## diamond-cubic Ge, B at a substitutional site (B_Ge), charge -1
HSE06 results
remark: from a small supercell, whose images affect the defect strongly
nearest-neighbor B–Ge distance (4 Ge atoms): 2.16 Å
B–Ge stretching force constant for the 4 nearest Ge neighbors: 5.7 eV/Å²